Simulation summary

| crystal | symmetry | system | theory | remark | 200 K lattice thermal conductivity [W/m-K] | 400 K lattice thermal conductivity [W/m-K] | 600 K lattice thermal conductivity [W/m-K] |
|---|---|---|---|---|---|---|---|
| 4H-SiC | P63mc | Fe on Si's site, 4H polytype, hexagonal (h) Si site, charge -1, 5 unpaired electrons, no free-carrier scattering, 1e20 defects/cm³, averaged over directions | HSE06 (partly with r2SCAN force constants) + T-matrix and Boltzmann transport | the same calculation in r2SCAN missed its lab check on dopants that give free carriers; the defect's scattering is probably a little low; leaves out scattering by the defect's spin or reorientation | 432 | 172 | 114 |
| 2H-aluminum nitride | - | Cl_N center, neutral, Cl relaxed off the site, 1e20 defects/cm³, averaged over directions | HSE06 (partly with r2SCAN force constants) + T-matrix and Boltzmann transport | the same calculation in r2SCAN missed its lab check; the change in the bonds probably reaches beyond the atoms calculated | 118 | 76.7 | 59.3 |
| ZnInGaO4 (indium gallium zinc oxide) | R3m, no. 160 | Mg_Ga center, ordered model, charge -1, no free-carrier scattering, 1e20 defects/cm³, averaged over directions | r2SCAN + T-matrix and Boltzmann transport | this method missed its lab check on dopants that give free carriers; the defect's scattering is probably a little low; the real, disordered material conducts heat much less well | 40.8 | 16.7 | 10.6 |
| B1 magnesium oxide | - | C_O center, neutral, 2 unpaired electrons, 1e20 defects/cm³ | PBEsol (partly with r2SCAN force constants) + T-matrix and Boltzmann transport | the same calculation in r2SCAN missed its lab check; leaves out scattering by the defect's spin or reorientation; the change in the bonds probably reaches beyond the atoms calculated | 65.3 | 33.3 | 21.7 |
| diamond (carbon) | - | Al_C center, charge +1, 2 unpaired electrons, no free-carrier scattering, 1e20 defects/cm³ | r2SCAN + T-matrix and Boltzmann transport | this method missed its lab check on dopants that give free carriers; leaves out scattering by the defect's spin or reorientation; rough, as its spin state depends on the k-points; sensitive to a small gap between the defect's levels | 1250 | 498 | 408 |